First-principles data

Ba-Sc-Bi compound Ba3Sc2Bi4 (No. 12) by r²SCAN+SOC (remark: doubtful: it includes the strain energy of another functional's geometry) → ΔHf -1.00 eV atom⁻¹
niobium iron arsenide Nb6FeAs2 (No. 189), (10-10) facet, 18.3 Å thick layer by optB88-vdW → WF 3.85 eV
Pt3AuZn4 (P4/mmm) by HSE06 → calculated band gap 0.00 eV
calcium vanadium chromium boride CaVCrB6 (No. 44) by HSE06 → ΔHf -0.40 eV atom⁻¹
PbCd3Se2Te2 (Amm2), (010) surface, 5.0 Å film by MS-PBEl → calculated lowest direct band-gap energy E_dir 1.330 eV
barium lead scandium oxide BaPb2Sc4O9 (No. 166) by MACE-MPA-0+D3(BJ) (machine-learned potential) (remark: doubtful: the cell and its end members may not have kept one structure) → excess enthalpy over a mechanical mixture of R-3m Ba3Sc4O9 and R-3m Pb3Sc4O9 -32.16 meV per atom
Ca6VO8 (Fm-3m), Y substituting for Ca, 1 in 12 by r²SCAN (remark: doubtful: the average over energy may be far from the value at the Fermi level itself, and can even change the other way) → density of states within about 0.4 eV of the Fermi energy 0.130 states/eV per atom
barium aluminum silicide Ba5Al5Si (No. 187) by GGA-PBEsol → density of states within about 0.4 eV of the Fermi energy 0.526 states/eV per atom
Pt-Pd-Ag compound Pt5PdAg2 (No. 12), neutral V_Pd center, 32-atom supercell by r²SCAN → mean outward NN displacement Δr around the defect -0.069 Å, maximum host-atom displacement Δr_max 0.080 Å
D023 ZrAl3 (I4/mmm), (100) surface, 6.0 Å film by r²SCAN → surface energy 1.84 J m⁻²
orthorhombic ruthenium diboride, Mg_Ru center, 1 in every 8 substituted by MS1 (remark: doubtful: it includes the strain energy of another functional's geometry) → substitution energy E_sub 2.20 eV
magnesium lanthanum germanide Mg6La2Ge3 (No. 189), (10-10) facet, 21.3 Å thick layer by HSE06 → calculated band gap 0.00 eV
ditantalum nitride (No. 162), S_N center (site 2 of 2), 1 in every 9 substituted by GGA-PBEsol → density of states within about 0.4 eV of the Fermi energy 0.425 states/eV per atom
CCaNNi (No. 129) by HSE06 → density of states within about 0.4 eV of the Fermi energy 0.212 states/eV per atom
Sr-Au-Ag compound SrAuAg (No. 62), Ca_Sr center, 1 in every 8 substituted by r²SCAN+SOC → density of states within about 0.4 eV of the Fermi energy 0.328 states/eV per atom
hafnium zirconium sulfide HfZr2S6 (No. 148), 2D form, layer count 1 by rVV10 → calculated band gap 1.24 eV